{"compound": "low-cristobalite SiO2(101) (single-silanol coverage: 4.9 nm⁻²)", "system": "band of the scissor of CH2 bonded to C and Si (one mode per cell) at the reacting site after the step O-H* + Si(nPr)(OMe)3 → O-Si(nPr)(OMe)2* + MeOH, 1.6 nm² cell", "method": "DFT-PBEsol", "remark": "not checked against measurements; the product may have lower forms", "per-cell infrared absorption intensity for light polarized normal to the surface [km/mol]": 5.3}
{"compound": "2×1-reconstructed (100) face of silicon with one hydrogen atom chemisorbed on every dimer atom", "system": "band of the skeletal bend at Si bonded to C, two O and Si (mixed with the skeletal bend at Si bonded to four Si; the higher in wavenumber of 2 such; one mode per cell) at the reacting site after the step Si-H* + Si(nPr)(OMe)3 → Si-Si(nPr)(OMe)2* + MeOH, 1.2 nm² cell", "method": "DFT-PBEsol", "remark": "not checked against measurements; the product may have lower forms", "per-cell infrared absorption intensity for light polarized normal to the surface [km/mol]": 1.5}